First-principles data

| formula | symmetry | method | energy offset between the first and second valence bands [eV] |
|---|---|---|---|
| Cs2K2ZnSb2 (cesium potassium zinc antimonide) | R-3m, #166 | r²SCAN+rVV10 | 0.07 |